{"compound": "CaGe3S4", "space_group": "Pm", "system": "Al(Ge) defect (site 1 of 3), 16.7% Al-doped", "method": "rVV10", "a-axis lattice constant [Å]": 4.032, "unit-cell parameter b [Å]": 3.890, "unit cell dimension c [Å]": 11.18, "mean dopant–neighbour distance over the 6 closest atoms [Å]": 2.759, "relative variation of the volume per atom [%]": -2.424}
{"compound": "Ag2GeSTe2", "space_group": "Cm", "system": "Hg(Ag) defect, site fraction 1/12", "method": "optPBE-vdW", "remark": "doubtful: it includes the strain energy of another functional's geometry", "substitutional energy [eV]": 0.10}
{"compound": "Mg2Ru2P", "space_group": "P4/mbm", "system": "(100) surface, 12.0 Å film", "method": "HSE06", "electron work function [eV]": 3.35}
{"compound": "CoNiAs", "space_group": "F-43m", "system": "(110) surface, 7.6 Å thick layer", "method": "r2SCAN+rVV10", "electron work function [eV]": 4.81}